{"formula": "wurtzite ZnO", "case": "pair made of a nitrogen substitutional on oxygen and the hydrogen interstitial (N_O–Hᵢ), charge +1, spin 1/2, about Cs symmetry, nucleus: O with 4 Zn at 1.96 to 1.98 Å, 3.22 Å from the atom with the most spin, mean of 2 alike", "xc": "hybrid DFT (HSE06)", "isotropic ¹⁷O hyperfine coupling a [MHz]": -4.34, "axial ¹⁷O hyperfine coupling b (A∥ = a + 2b) [MHz]": -3.75, "quadrupole coupling eQVzz/h of ¹⁷O [MHz]": -0.43, "field-gradient asymmetry η": 0.02, "net spin on the atom (in its Voronoi cell) [electrons]": 0.020, "net s spin on the atom (in its PAW sphere) [electrons]": 0.001}
{"formula": "gadolinium-doped zinc blende GaN, 16.7 at.% on the cation sublattice", "case": "stress-free, one quasi-random Ga40Gd8N48 cell", "xc": "r2SCAN+rVV10", "remark": "the same calculation in HSE06 missed its lab check; 4f levels left out", "calculated band gap (counting any defect levels) [eV]": 2.15}
{"formula": "yttrium and gallium co-doped monoclinic Hf₀.₅Zr₀.₅O₂ (P21/c) on 3.12% and 3.12% of cation sites respectively, with 1.56% of O sites vacant for charge compensation", "case": "stress-free, one quasi-random Hf15Zr15YGaO63 cell", "xc": "DFT (PBEsol)", "mean static permittivity (at fixed strain)": 19.4, "lowest principal static permittivity (at fixed strain)": 16.6, "middle principal static permittivity (at fixed strain)": 20.2, "highest principal static permittivity (at fixed strain)": 21.5}
{"formula": "surface reaction RuO₃(OH)_ads → RuO₃_ads + OH_ads over Ru(0001)", "xc": "rev-vdW-DF2", "remark": "this method puts whole depositions too far uphill", "reaction energy (each species adsorbed separately) [eV]": -0.39}
{"formula": "gaseous Ru(dmbd)⁻", "case": "doublet, anion of: (2,3-dimethylbutadiene)ruthenium", "xc": "ωB97X-D3(BJ)", "zero-point energy [eV]": 3.882}
{"formula": "the reaction CH3CH2CH3* → CH3CH2CH2* + H* on Al-terminated γ-TiAl(110)", "xc": "harmonic transition-state theory on RPBE//rev-vdW-DF2", "remark": "a lower minimum than the products' lies just after the saddle", "log10 of the backward rate constant in s⁻¹ (300 °C, per site at unit coverages)": 1.3}
{"formula": "Al(Me-amd)I2 adsorbed on Al-terminated θ-CuAl2(001)", "case": "Me-amd: N,N'-dimethylacetamidinate", "xc": "rev-vdW-DF2", "shortest bond from adsorbate Al to surface Cu [Å]": 2.61, "shortest bond from adsorbate Al to surface Al [Å]": 2.82, "shortest bond from adsorbate N to surface Al [Å]": 1.93, "shortest bond from adsorbate C to surface Al [Å]": 2.14, "shortest bond from adsorbate I to surface Al [Å]": 2.85, "longest Al-N bond length within the adsorbate [Å]": 2.00}
{"formula": "gas-phase reaction La(NMe2)3 → LaH(NMe2)2 + MeN=CH2", "xc": "ωB97M-V//PBE0-D3(BJ)", "remark": "not checked against measurements", "reaction enthalpy at 298 K [kJ/mol]": 185.8, "Gibbs energy of reaction at 298 K and 1 bar [kJ/mol]": 133, "Gibbs energy of reaction at 500 K and 1 bar [kJ/mol]": 94, "Gibbs energy of reaction at 700 K and 1 bar [kJ/mol]": 55}
{"formula": "LuSi", "sg": "Cmcm", "case": "Lu–vacancy pair on the Si sublattice", "xc": "RPBE + transition-state theory with r2SCAN vibrations", "remark": "the same calculation in r2SCAN missed its lab check on diffusion in compounds", "log10 of the defect's own diffusion coefficient in cm²/s at 300 °C (along c)": -19.8}
{"formula": "diamond-cubic Ge", "sg": "Fd-3m", "case": "pair made of phosphorus at a substitutional site and the fluorine interstitial (P_Ge–Fᵢ), in its lowest form at each charge", "xc": "DFT (r2SCAN)", "relaxation volume (charge 0) [Å³]": 3.5, "slope of the formation energy with tensile biaxial strain in the (001) plane (charge 0) [meV/%]": -20, "slope of the formation energy with tensile strain under uniaxial stress along [110] (charge 0, minimum over orientations) [meV/%]": -13, "slope of the formation energy with tensile strain under uniaxial stress along [110] (charge 0, maximum over orientations) [meV/%]": -8}
{"formula": "beta-Ga₂O₃", "sg": "C2/m", "case": "300 K, relaxation-time approximation", "xc": "r2SCAN + Boltzmann transport (3- and 4-phonon and isotope scattering)", "phonon mean free path (below which 10% of the heat is carried) [nm]": 5.8, "phonon mean free path (below which 50% of the heat is carried) [nm]": 75, "phonon mean free path (below which 90% of the heat is carried) [nm]": 950}
{"formula": "bare α-Al2O3(0001)", "case": "F atom (bonded to Mo, and to Al of the surface; one of 2 alike) of intact adsorbed MoF6, coverage 0.73 per nm²", "xc": "r2SCAN on r2SCAN+rVV10 geometries", "remark": "partly dissociated, with a bond stretched by over 18%; at best metastable, as a reacted form is lower; a bond of the surface opens", "Bader charge of F (ground state) [e]": -0.78, "Bader charge of F (with the core hole, counting its charge) [e]": -0.02, "adsorbate's gain of Bader electrons with the core hole (which overstates the charge transfer)": 0.20, "range of the initial-state F 1s shifts over the like atoms (highest less lowest) [eV]": 0.08}